First-principles data

GGA-PBEsol predicts that V2CuAgO4 [#187] has a formation energy per atom of -1.60 eV/atom. r2SCAN meta-GGA gives Zn3CdSeTe2S [#6] a CBM effective mass of 0.14 m₀. rev-vdW-DF2 gives AlKS2 [#122] (remark: doubtful) a hole eff. mass (directional harmonic avg.) of 0.987 m₀. r2SCAN meta-GGA gives BiAlZn2O6 [#146] an atomic volume of 10.8 Å3/atom. r2SCAN meta-GGA predicts that Ca4PoTe3 [#221] has an orientationally averaged electronic relative permittivity εr,∞ of 6.090, a long-wavelength refractive index n∞ averaged over polarisation directions of 2.468 and a refractive index difference ne − no of 0.000. r²SCAN+rVV10 gives Zn3CaS2Se2 [#38] an atomic volume of 22.4 Å3/atom. GGA-PBEsol predicts that PbMg2S3 [#164] has a hole eff. mass (directional harmonic avg.) of 0.396 m₀, a VRH shear modulus G of 40.74 GPa, an aggregate Young's modulus Y (VRH) of 102.5 GPa, a C11 of 115.5 GPa and a C12 of 42.43 GPa. PET-OMat-S (machine-learned potential) predicts that Na2YSbTe4 [P2/m] (remark: without LO-TO splitting) has an ω_max(Γ) of 174 1/cm.